DFT results

[MACE-MPA-0 (machine-learned potential)] Cs2MgI4 (No. 139): lowest zone-center optical phonon frequency (negative if imaginary) = 33.92 1/cm